Calculated properties

formula & space group & system & method & remark & hole effective mass (harmonic mean over directions) [m_e] \\
\hline
MgLi₂Cl₄ & No. 65 & - & TM & - & 1.319 \\
CaRbH₃ & No. 221 & +2.4% biaxial strain in the (001) plane, other dimensions held & DFT (LDA) & doubtful & 1.612 \\